HSE06 ΔSCF run on SiO2/Al0.25Ga0.75N system (polar Al0.25Ga0.75N orientations), N atom (bonded to 1 Si at 1.78 Å, 1 Al at 1.99 Å and 2 Ga at 2.01 to 2.02 Å; bonded to the added Si; 1.3 Å into the Al0.25Ga0.75N from the interface at the metal face (0001) of Al0.25Ga0.75N) at a Ga dangling bond (backed by three N) with Si in place of the Ga (charge +1; spin moment 1 μB; 0.8 Å into the Al0.25Ga0.75N from the interface at the metal face (0001) of Al0.25Ga0.75N) in a stack (remark: atoms' shifts narrowly missed their lab check; one small model of the interface; the mean of any spin-split line) finished: N 1s core-level shift (CLS) from the mean binding energy inside the Al0.25Ga0.75N in the absence of the defect = 0.98 eV
r²SCAN molecular dynamics run on O-modified Ru(0001) (11.9 O nm⁻² added to the bare surface), recoil ejection of RuO from the surface, kick along the outward normal to the group RuO as a whole with ligands that it shared with its neighbours, which has 9 Ru-Ru, 2 Ru-O and 2 O-Ru bonds to the surface and whose Ru lies 1.20 Å below the highest atom, 0.76 nm² cell at 0 K (remark: this method missed its lab check on differences between elements' cohesive energies; it probably has to squeeze past another atom; the threshold for a recoil of one of its atoms alone could be quite different) finished: threshold recoil energy (at which the Ru leaves as Ru) = 10.4 eV